r2SCAN+rVV10 shifted to the HSE06 gap gives RbTbGeBr6 in P312 a refractive index at 589 nm (across c) of 2.01 and a refractive index at 589 nm (along c) of 1.95.

r2SCAN shifted to the HSE06 gap gives NaAg2AcF8 in I422 a refractive index at 589 nm (across c) of 1.62 and a refractive index at 589 nm (along c) of 1.72.

r2SCAN shifted to the HSE06 gap predicts that IrAs3O9 in P-1 has a refractive index at 589 nm (at 6° from b) of 1.81, a refractive index at 589 nm (at 20° from c) of 1.91 and a refractive index at 589 nm (at 15° from a) of 1.96.

r2SCAN+U+rVV10 shifted to the HSE06 gap predicts that MnN2F4 in C2/m has a refractive index at 589 nm (at 54° from c) of 1.54, a refractive index at 589 nm (along b) of 1.61 and a refractive index at 589 nm (at 20° from a) of 1.77.

r2SCAN+rVV10 shifted to the HSE06 gap gives (N2H5)(N5) in P2_1/c a refractive index at 589 nm (along b) of 1.60, a refractive index at 589 nm (at 31° from a) of 1.68 and a refractive index at 589 nm (at 38° from c) of 1.75.

r2SCAN+rVV10 shifted to the HSE06 gap gives Cs3CeY3Se8 in R-3m a refractive index at 589 nm (across c) of 2.59 and a refractive index at 589 nm (along c) of 2.28.

r2SCAN+rVV10 shifted to the HSE06 gap gives ScPSe4 in C2/m a refractive index at 589 nm (at 13° from c) of 2.95, a refractive index at 589 nm (along b) of 3.02 and a refractive index at 589 nm (at 12° from a) of 3.74.

r2SCAN shifted to the HSE06 gap with spin–orbit coupling predicts that Sr2PbBiP in P21/m has a refractive index at 589 nm (along b) of 1.74, a refractive index at 589 nm (at 23° from c) of 3.21 and a refractive index at 589 nm (at 10° from a) of 3.86.

r2SCAN+rVV10 shifted to the HSE06 gap gives PtGeS4 in P2/m a refractive index at 589 nm (at 18° from c) of 3.51, a refractive index at 589 nm (at 17° from a) of 3.83 and a refractive index at 589 nm (along b) of 3.90.

r2SCAN shifted to the HSE06 gap gives K2TlAcO4 in P2/m a refractive index at 589 nm (nearly perpendicular to the ab plane) of 2.03, a refractive index at 589 nm (at 4° from a) of 2.15 and a refractive index at 589 nm (along b) of 2.17.

r2SCAN shifted to the HSE06 gap predicts that RbSi2O4(OH) in Pna2_1 has a refractive index at 589 nm (along a) of 1.54, a refractive index at 589 nm (along b) of 1.52 and a refractive index at 589 nm (along c) of 1.51.

r2SCAN+rVV10 shifted to the HSE06 gap gives Hg2PBr in Pmma a refractive index at 589 nm (along a) of 2.61, a refractive index at 589 nm (along b) of 3.68 and a refractive index at 589 nm (along c) of 2.90.